With transition-state theory on rev-vdW-DF2 on r²SCAN+rVV10 geometries, we obtain for one Kr atom in organosilicate glass (SiCOH) with CH3/Si = 1 (Si₂₂C₂₂O₃₃H₆₆ model) (remark: not checked against measurements; the glass is a bond-switching model; uncertain by an order of magnitude or more; a real film may be far more permeable; in some cells the gas only turns or shifts at the saddle, or the top is approximate, as no saddle converged, or what the saddle joins is unconfirmed, or the barrier is only a lower bound for its path, or one of the path's saddles is unconfirmed, so the barrier may be too low) a log10 of the permeability in mol/(m s Pa) (dilute gas, 25 °C, median over 5 cells) of -21.9, a log10 of the permeability in mol/(m s Pa) (dilute gas, 200 °C, median over 5 cells) of -19.0 and a log10 of the permeability in mol/(m s Pa) (dilute gas, 400 °C, median over 5 cells) of -17.4.